First-principles data

r²SCAN with semicore states predicts that an O atom (bonded to 1 In and 3 Zn at 1.97 to 2.12 Å) in amorphous InGaZnO4 quenched at 270 K/ps (quenched, defect-free, sample ID 7) (remark: such values missed their lab check; a learned potential made the glass) has a quadrupole coupling C_Q of ¹⁷O of 1.82 MHz.